First-principles data

Within harmonic transition-state theory on r²SCAN+rVV10//rev-vdW-DF2, the elementary step cyclo[CCCHCH(O)CHCH]* + O* -> cyclo[CCCHCCH(O)CH]* + OH* on the Ir(100) surface (remark: the same calculation in rev-vdW-DF2 missed its lab check on barriers) is found to have a lg(k$_f$/s⁻¹) at 200 °C, site-normalised, unit coverages of -1.2, a lg(k$_f$/s⁻¹) at 300 °C, site-normalised, unit coverages of 1.3, a lg(k$_f$/s⁻¹) at 400 °C, site-normalised, unit coverages of 3.0 and a log10 of the reverse rate constant in s⁻¹ at 300 °C, per site at unit coverages of 8.8. Within harmonic transition-state theory on RPBE//rev-vdW-DF2, the reaction RuCl(CO)3* + AlH3Cl* → RuHCl(CO)3* + AlH2Cl* on Al/Ru-terminated RuAl(110) (remark: further bonds break past the saddle) is found to have a lg(k$_f$/s⁻¹) at 200 °C, site-normalised, unit coverages of 8.6, a lg(k$_f$/s⁻¹) at 300 °C, site-normalised, unit coverages of 9.5, a lg(k$_f$/s⁻¹) at 400 °C, site-normalised, unit coverages of 10.2 and a log10 of the reverse rate constant in s⁻¹ at 300 °C, per site at unit coverages of 5.0. Within harmonic transition-state theory on rev-vdW-DF2, the reaction TiCpCl3* → TiCl3* + (Cp)* on Al-terminated Al3Ti(110) precovered with 2.9 CH3CH(CH2)CH3 per nm² (slab cell with a surface area of 1.4 nm²) (remark: this method missed its lab check on clean surfaces' barriers; the program warned about an electronic state; the barrier may be too high, as the path starts above the reactants' lowest state; the layer rearranges into a higher form than its reference, and a lower one may exist; the search may have missed a lower arrangement of the layer; may be too fast, as any rise to the separated fragments isn't counted) is found to have a log10 of the rate constant of the forward reaction in s⁻¹ at 200 °C of -5.7, a log10 of the rate constant of the forward reaction in s⁻¹ at 300 °C of -2.6 and a log10 of the rate constant of the forward reaction in s⁻¹ at 400 °C of -0.4. Within harmonic transition-state theory on rev-vdW-DF2, RhH(CO)* → Rh(CO)* + H* on Rh(111) (remark: this method missed its lab check on barriers; a ligand is bound by another atom than usual) is found to have a log10 of the rate constant of the forward reaction in s⁻¹ at 200 °C of 11.4, a log10 of the rate constant of the forward reaction in s⁻¹ at 300 °C of 11.8 and a log10 of the rate constant of the forward reaction in s⁻¹ at 400 °C of 12.1. Within harmonic transition-state theory on optB88-vdW//rev-vdW-DF2, the reaction Ru(EtCp)(dmpd)* + O* → Ru(dmpd)* + cyclo[C(CH2CH3)CHCH(O)CHCH]* on Ru(10-11) (dmpd: 2,4-dimethylpentadienyl) (remark: the same calculation in rev-vdW-DF2 missed its lab check on barriers; only an estimate, as no saddle converged) is found to have a lg(k$_f$/s⁻¹) at 200 °C, site-normalised, unit coverages of -1.2, a lg(k$_f$/s⁻¹) at 300 °C, site-normalised, unit coverages of 1.3, a lg(k$_f$/s⁻¹) at 400 °C, site-normalised, unit coverages of 3.1 and a log10 of the reverse rate constant in s⁻¹ at 300 °C, per site at unit coverages of -16.7. Within harmonic transition-state theory on RPBE//rev-vdW-DF2, the reaction MoH2Cp2* + O* → MoH2(cyclo[CCHCHCHCH])(Cp)* + OH* on Mo(111) (remark: an adsorbate's ring lies on the surface, and has nearly left its metal; further bonds break past the saddle) is found to have a lg(k$_f$/s⁻¹) at 200 °C, site-normalised, unit coverages of 1.3, a lg(k$_f$/s⁻¹) at 300 °C, site-normalised, unit coverages of 3.3, a lg(k$_f$/s⁻¹) at 400 °C, site-normalised, unit coverages of 4.7 and a log10 of the reverse rate constant in s⁻¹ at 300 °C, per site at unit coverages of 2.9. the reaction Co(iPr-amd)2* → Co(CH3CH(CH3)NC(CH3)NC(CH3)CH3)(iPr-amd)* + H* on Co/Si-terminated CoSi(100) precovered with 14.1 Si per nm² (1.56 nm² cell, iPr-amd: N,N'-diisopropylacetamidinate) was studied in harmonic transition-state theory on r²SCAN+rVV10//rev-vdW-DF2 (remark: the same calculation in rev-vdW-DF2 missed its lab check on clean surfaces' barriers; the surface itself rearranges; DFT didn't follow the whole path; the slab's lower magnetic state isn't used; may be too fast, as any rise to the separated fragments isn't counted; may be bound too weakly, as this method favours another spin), where its log10 of the rate constant of the forward reaction in s⁻¹ at 200 °C equals -3.0, its log10 of the rate constant of the forward reaction in s⁻¹ at 300 °C equals -0.6, its log10 of the rate constant of the forward reaction in s⁻¹ at 400 °C equals 1.2 and its log10 γ at 300 °C, γ = reaction probability per gas-surface collision equals -6.7. Within harmonic transition-state theory on r²SCAN+rVV10//rev-vdW-DF2, the reaction SiH3N(CH3)2* → N(CH3)2* + SiH3* on Si-terminated MnP-type RhSi(011) (axes b < a < c) precovered with 3.8 CH2CHCH2 per nm² (1.58 nm² cell) (remark: the same calculation in rev-vdW-DF2 missed its lab check on clean surfaces' barriers; the layer rearranges into a higher form than its reference, and a lower one may exist; an adsorbed state may be short-lived; it may split as it lands; the layer has a lower arrangement that the search missed; only an estimate, as no saddle converged; may be too fast, as any rise to the separated fragments isn't counted) is found to have a log10 of the rate constant of the forward reaction in s⁻¹ at 200 °C of 11.9, a log10 of the rate constant of the forward reaction in s⁻¹ at 300 °C of 12.1 and a log10 of the rate constant of the forward reaction in s⁻¹ at 400 °C of 12.2. Within harmonic transition-state theory on optB88-vdW//rev-vdW-DF2, the reaction WOF4* → WOF3* + F* on Si-terminated tetragonal WSi2(112) precovered with 18.5 W per nm² (1.24 nm² cell) (remark: the same calculation in rev-vdW-DF2 missed its lab check on clean surfaces' barriers; an adsorbed state may be short-lived; it may split as it lands; the layer is metastable; only an estimate, as no saddle converged; may be too fast, as any rise to the separated fragments isn't counted) is found to have a log10 of the rate constant of the forward reaction in s⁻¹ at 200 °C of 12.5, a log10 of the rate constant of the forward reaction in s⁻¹ at 300 °C of 12.5 and a log10 of the rate constant of the forward reaction in s⁻¹ at 400 °C of 12.5. the reaction HMe-amd* → Me-amd* + H* on Ni/Si-terminated NiSi(010) (axes b < a < c) (HMe-amd: N,N'-dimethylacetamidine, Me-amd: N,N'-dimethylacetamidinate) was studied in harmonic transition-state theory on RPBE//rev-vdW-DF2, where its log10 of the rate constant of the forward reaction in s⁻¹ at 200 °C equals 6.7, its log10 of the rate constant of the forward reaction in s⁻¹ at 300 °C equals 7.9, its log10 of the rate constant of the forward reaction in s⁻¹ at 400 °C equals 8.8, its log10 of the reverse rate constant in s⁻¹ at 300 °C, per site at unit coverages equals 0.6 and its log10 γ at 300 °C, γ = reaction probability per gas-surface collision equals -6.0. Within harmonic transition-state theory on r²SCAN+rVV10//rev-vdW-DF2, the conversion of Ni(CH$_3$N(CH$_3$)CH$_2$CHN(CH$_3$)CH$_3$)Cl$_2$* to NiCl$_2$* plus CH$_3$N(CH$_3$)CH$_2$CHN(CH$_3$)CH$_3$* on the NiAl(100) slab terminated by aluminum (remark: the same calculation in rev-vdW-DF2 missed its lab check on barriers; the saddle has no imaginary mode on a rigid slab; an earlier saddle may be higher) is found to have a log10 of the rate constant of the forward reaction in s⁻¹ at 200 °C of 10.3, a log10 of the rate constant of the forward reaction in s⁻¹ at 300 °C of 10.8, a log10 of the rate constant of the forward reaction in s⁻¹ at 400 °C of 11.1 and a log10 of the reverse rate constant in s⁻¹ at 300 °C, per site at unit coverages of 8.2. the CH$_3$CH$_2$CH$_2$CH$_3$* → CH$_3$CH$_2$CH$_2$CH$_2$* + H* step on the (101) face of Al/Cu-terminated θ-CuAl$_2$ was studied in harmonic transition-state theory on RPBE//rev-vdW-DF2 (remark: the reactant is unbound in this method, so this means little), where its log10 of the rate constant of the forward reaction in s⁻¹ at 200 °C equals -7.0, its log10 of the rate constant of the forward reaction in s⁻¹ at 300 °C equals -3.8 and its log10 of the rate constant of the forward reaction in s⁻¹ at 400 °C equals -1.5. Within harmonic transition-state theory on rev-vdW-DF2, the reaction SiH4* → SiH3* + H* on Si-terminated IrSi(011) (axes b < a < c) precovered with 4.4 PF3 per nm² (slab cell with a surface area of 1.57 nm²) (remark: this method missed its lab check on clean surfaces' barriers; the saddle is mainly another motion than the bond's breaking) is found to have a log10 of the rate constant of the forward reaction in s⁻¹ at 200 °C of 9.4, a log10 of the rate constant of the forward reaction in s⁻¹ at 300 °C of 9.7, a log10 of the rate constant of the forward reaction in s⁻¹ at 400 °C of 9.9 and a log10 of the reactive sticking probability at 300 °C, assuming no blocking by the layer of -2.5. Ni(tmeda)Cl2* + AlCl2* → Ni(tmeda)Cl* + AlCl3* on the Al-terminated Ni2Al3(10-11) surface (tmeda: tetramethylethylenediamine) was studied in harmonic transition-state theory on RPBE//rev-vdW-DF2, where its lg(k$_f$/s⁻¹) at 200 °C, site-normalised, unit coverages equals 7.9, its lg(k$_f$/s⁻¹) at 300 °C, site-normalised, unit coverages equals 8.7, its lg(k$_f$/s⁻¹) at 400 °C, site-normalised, unit coverages equals 9.3 and its log10 of the reverse rate constant in s⁻¹ at 300 °C, per site at unit coverages equals 2.0. the reaction SiH3N(C(CH3)(NCH(CH3)2))(CH(CH3)2)* → iPr-amd* + SiH3* on Co(0001) (iPr-amd: N,N'-diisopropylacetamidinate) was studied in harmonic transition-state theory on optB88-vdW//rev-vdW-DF2 (remark: the same calculation in rev-vdW-DF2 missed its lab check on barriers; a lower, chelated state may have been missed; the path may rise further; it probably has a faster way to split; only an estimate, as no saddle converged; further bonds break past the saddle), where its log10 of the rate constant of the forward reaction in s⁻¹ at 200 °C equals 7.9, its log10 of the rate constant of the forward reaction in s⁻¹ at 300 °C equals 8.4 and its log10 of the rate constant of the forward reaction in s⁻¹ at 400 °C equals 8.8. the decomposition of SiH$_2$Cl$_2$* to SiH$_2$Cl* + Cl* over silicon-terminated Mo$_3$Si(110) with preadsorbed iodine (5.9 atoms/nm²) (slab cell with a surface area of 1.35 nm²) was studied in harmonic transition-state theory on RPBE//rev-vdW-DF2 (remark: an adsorbed state may be short-lived; the saddle has no imaginary mode on a rigid slab; the layer rearranges into a higher form than its reference, and a lower one may exist; DFT didn't follow the whole path; the reactant is unbound in this method, so this means little), where its log10 of the rate constant of the forward reaction in s⁻¹ at 200 °C equals -20.4, its log10 of the rate constant of the forward reaction in s⁻¹ at 300 °C equals -14.9 and its log10 of the rate constant of the forward reaction in s⁻¹ at 400 °C equals -11.0. Within harmonic transition-state theory on rev-vdW-DF2, the reaction cyclo[CH(SiI$_2$)CHCHCHCH]* → cyclo[CH(SiI)CHCHCHCH]* + I* on Si-terminated HfSi(210) (axes b < c < a) (remark: this method missed its lab check on barriers) is found to have a log10 of the rate constant of the forward reaction in s⁻¹ at 200 °C of 12.3, a log10 of the rate constant of the forward reaction in s⁻¹ at 300 °C of 12.3, a log10 of the rate constant of the forward reaction in s⁻¹ at 400 °C of 12.3 and a log10 of the reverse rate constant in s⁻¹ at 300 °C, per site at unit coverages of 10.9. Within harmonic transition-state theory on rev-vdW-DF2, SiH$_3$N(CH$_3$)$_2$* → SiH$_2$N(CH$_3$)$_2$* + H* on Br-precovered, Si-terminated tetragonal MoSi$_2$(112) (6.5 Br/nm²) (slab cell with a surface area of 1.24 nm²) (remark: this method missed its lab check on clean surfaces' barriers; the surface itself rearranges; the layer rearranges into a higher form than its reference, and a lower one may exist; the layer has a lower arrangement that the search missed; may be too fast, as any rise to the separated fragments isn't counted) is found to have a log10 of the rate constant of the forward reaction in s⁻¹ at 200 °C of 3.6, a log10 of the rate constant of the forward reaction in s⁻¹ at 300 °C of 5.4 and a log10 of the rate constant of the forward reaction in s⁻¹ at 400 °C of 6.7. the surface reaction CH$_3$C(N)NCH$_2$O* + O* ⟶ CH$_3$C(N)NCHO* + OH* on the Cu(111) slab was studied in harmonic transition-state theory on RPBE//rev-vdW-DF2, where its lg(k$_f$/s⁻¹) at 200 °C, site-normalised, unit coverages equals 5.0, its lg(k$_f$/s⁻¹) at 300 °C, site-normalised, unit coverages equals 6.4, its lg(k$_f$/s⁻¹) at 400 °C, site-normalised, unit coverages equals 7.4 and its log10 of the reverse rate constant in s⁻¹ at 300 °C, per site at unit coverages equals -4.5. SiH$_2$I_ads → SiH$_2$_ads + I_ads on silicon-terminated Mo$_5$Si$_3$(110) was studied in harmonic transition-state theory on r²SCAN+rVV10//rev-vdW-DF2 (remark: the same calculation in rev-vdW-DF2 missed its lab check on barriers), where its log10 of the rate constant of the forward reaction in s⁻¹ at 200 °C equals 7.8, its log10 of the rate constant of the forward reaction in s⁻¹ at 300 °C equals 8.6, its log10 of the rate constant of the forward reaction in s⁻¹ at 400 °C equals 9.2 and its log10 of the reverse rate constant in s⁻¹ at 300 °C, per site at unit coverages equals 4.4. Within harmonic transition-state theory on r²SCAN+rVV10//rev-vdW-DF2, Al(N(CH$_3$)$_2$)Cl* -> AlCl* + N(CH$_3$)$_2$* on D023-ZrAl$_3$(110), Al terminated (remark: the same calculation in rev-vdW-DF2 missed its lab check on barriers) is found to have a log10 of the rate constant of the forward reaction in s⁻¹ at 200 °C of 3.4, a log10 of the rate constant of the forward reaction in s⁻¹ at 300 °C of 5.1, a log10 of the rate constant of the forward reaction in s⁻¹ at 400 °C of 6.4 and a log10 of the reverse rate constant in s⁻¹ at 300 °C, per site at unit coverages of 5.7. Within harmonic transition-state theory on rev-vdW-DF2, COOH* → CO$_2$* + H* on the Si/Ti-terminated C54-TiSi$_2$(131) surface (lattice parameters a < b < c) (remark: this method missed its lab check on barriers) is found to have a log10 of the rate constant of the forward reaction in s⁻¹ at 200 °C of 10.0, a log10 of the rate constant of the forward reaction in s⁻¹ at 300 °C of 10.5, a log10 of the rate constant of the forward reaction in s⁻¹ at 400 °C of 10.9 and a log10 of the reverse rate constant in s⁻¹ at 300 °C, per site at unit coverages of 4.6. Within harmonic transition-state theory on RPBE//rev-vdW-DF2, the reaction CoCp(CO)2* → Co(CO)2* + (Cp)* on Si-terminated CoSi2(111) precovered with 16.1 Si per nm² (1.49 nm² cell) (remark: DFT didn't follow the whole path; may be too fast, as any rise to the separated fragments isn't counted; the reactant is unbound in this method, so this means little) is found to have a log10 of the rate constant of the forward reaction in s⁻¹ at 200 °C of 8.5, a log10 of the rate constant of the forward reaction in s⁻¹ at 300 °C of 9.2 and a log10 of the rate constant of the forward reaction in s⁻¹ at 400 °C of 9.7. Within harmonic transition-state theory on rev-vdW-DF2, CH$_3$C(CH)(CH$_2$)NH$_2$* → CH$_3$C(C)(CH$_2$)NH$_2$* + H* on Pt(111) (remark: this method missed its lab check on barriers) is found to have a log10 of the rate constant of the forward reaction in s⁻¹ at 200 °C of 7.2, a log10 of the rate constant of the forward reaction in s⁻¹ at 300 °C of 8.3, a log10 of the rate constant of the forward reaction in s⁻¹ at 400 °C of 9.1 and a log10 of the reverse rate constant in s⁻¹ at 300 °C, per site at unit coverages of 6.8. adsorbed Ni(CO)$_4$ splitting into adsorbed Ni(CO)$_3$ and adsorbed CO on the Si-terminated (111) facet of NiSi$_2$, precovered with 5.2 CO nm⁻² (slab cell with a surface area of 1.15 nm²) was studied in harmonic transition-state theory on optB88-vdW//rev-vdW-DF2 (remark: the same calculation in rev-vdW-DF2 missed its lab check on clean surfaces' barriers; the surface itself rearranges; may be too fast, as any rise to the separated fragments isn't counted), where its log10 of the rate constant of the forward reaction in s⁻¹ at 200 °C equals 6.2, its log10 of the rate constant of the forward reaction in s⁻¹ at 300 °C equals 7.1 and its log10 of the rate constant of the forward reaction in s⁻¹ at 400 °C equals 7.7.